Simulation summary

[r²SCAN] AgVS2 [P63/mmc]: plasma frequency ωp = 0.35 eV, vF,rms = 1.78 ×10⁵ m/s, product of resistivity and mean free path = 904 ×10⁻¹⁶ Ω m², lowest plasma frequency ωp = 0.33 eV, maximum plasma frequency = 0.38 eV, resistivity–mean free path product along the best axis = 831 ×10⁻¹⁶ Ω m²
[r²SCAN] RhPd5 [P4/mmm]: electronic density of states at the Fermi level N(EF) = 1.13 per eV per atom
[r2SCAN+rVV10] wurtzite GaSb: Ga 4s orbital occupancy per atom = 1.1, occupied Ga 4s band center relative to the valence band maximum = -7.17 eV, Ga 4p orbital occupancy per atom = 2.0, Sb 5s orbital occupancy per atom = 1.4, occupied Sb 5s band center relative to the valence band maximum = -9.83 eV, Sb 5p orbital occupancy per atom = 3.4
[HSE06] Bi1 Br6 Cs1 Mg1 [P312, No. 149]: calculated direct band gap = 4.45 eV, calculated Eg^SOC = 3.22 eV, calculated minimum direct band gap with spin-orbit coupling = 3.23 eV
[r²SCAN] Hf1 Mn1 N3 Sr1 [P21/m, No. 11]: main component Vzz of the EFG tensor at Sr = -7.25 ×10²¹ V/m², (Vxx − Vyy)/Vzz at the Sr site = 0.60, magnitude of e²qQ/h at the Sr site = 53.4 MHz, highest nuclear quadrupole resonance frequency of strontium = 8.64 MHz, main component Vzz of the EFG tensor at Mn = 6.45 ×10²¹ V/m², (Vxx − Vyy)/Vzz at the Mn site = 0.04
[r²SCAN] In1 Mg3 Ni2 [Fd-3m, No. 227]: enthalpy of formation = -0.17 eV/atom
[r²SCAN] Co1 Cu2 Pt3 [Cmmm, No. 65]: net spin moment = 0.00 μB/atom
[r2SCAN+rVV10] C15H11Cl2NO4 [P-1]: E_hull = 368 meV atom⁻¹, cohesive energy Ec = 5.02 eV/atom, mass per unit volume = 1.59 g/cm³
[r²SCAN] Ag3 F8 Zn2 [C2/m, No. 12]: enthalpy of formation = -1.77 eV/atom
[r²SCAN] Ca3 Ni3 Zn8 [Immm, No. 71]: plasma frequency ωp = 4.37 eV, vF,rms = 5.08 ×10⁵ m/s, product of resistivity and mean free path = 14.2 ×10⁻¹⁶ Ω m², lowest plasma frequency ωp = 3.63 eV, maximum plasma frequency = 4.91 eV, resistivity–mean free path product along the best axis = 10.7 ×10⁻¹⁶ Ω m²
[r2SCAN+U] LTT La2NiO4: energy separation to the next valence band of the same spin = 0.00 eV
[r²SCAN] Al2 Au3 [Pnma, No. 62]: calculated Eg^SOC = 0.00 eV
[r²SCAN] Ba2 Cu1 N2 [I4/mmm, No. 139]: Ba 5p orbital occupancy per atom = 5.9, Ba 5p-band center vs. EF (occupied states) = -12.68 eV, Cu 3d orbital occupancy per atom = 9.4, Cu 3d-band center vs. EF (occupied states) = -3.25 eV, N 2p orbital occupancy per atom = 4.5, N 2p-band center vs. EF (occupied states) = -1.94 eV
[GW (G0W0@r2SCAN)] La4 N2 S3 [Pnnm, No. 58]: calculated electronic band gap = 2.03 eV
[r²SCAN] B4 Mo1 Sc1 [Immm, No. 71]: real part of the dielectric function at 633 nm = 2.3, Im(ε) at 633 nm = 19
[r2SCAN+rVV10] Bi1 Cu1 Sr1 Te3 [P21/m, No. 11]: hole eff. mass (b direction) = 0.28 mₑ, hole effective mass at 5° from the c* axis = 34 mₑ
[r²SCAN] Eu1 N7 Ra1 Si4 [P63mc, No. 186]: net spin moment = 0.46 μB/atom
[HSE06] P2 Pt1 Sr1 [P2/m, No. 10]: calculated Eg^SOC = 0.00 eV
[r2SCAN+U] HgIn2UI6 [P1]: energy separation to the next valence band of the same spin = 0.02 eV
[r²SCAN] Fe1 Ni6 Pt2 [C2/m, No. 12]: local magnetic moment on Fe = 3.18 μ_B, local magnetic moment on Pt = 0.29 μ_B
[r²SCAN] Al1 Ba3 [Cmcm, No. 63]: G = 6.6 GPa, modulus of elasticity = 16.6 GPa, Poisson's ratio ν = 0.26, mass per unit volume = 3.56 g/cm³, incompressibility K = 11.3 GPa, A^U = 0.68
[r²SCAN] B2 Lu1 Ni2 [C2/c, No. 15]: optical absorption per unit volume of a small spherical particle in water between 400 and 700 nm = 19 μm²/μm³, optical absorption per unit volume of a small spherical particle in water between 700 and 1350 nm = 6.0 μm²/μm³
[r²SCAN] Ca2 Cu4 Mg3 [C2/m, No. 12]: calculated electronic band gap = 0.00 eV
[r²SCAN] Ag2 Al1 Cr2 S6 [C2/m, No. 12]: Ag 4d partial density of states at the Fermi level per eV per Ag atom = 0.006, Al 3p partial density of states at the Fermi level per eV per Al atom = 0.006, Cr 3d partial density of states at the Fermi level per eV per Cr atom = 0.17, S 3p partial density of states at the Fermi level per eV per S atom = 0.075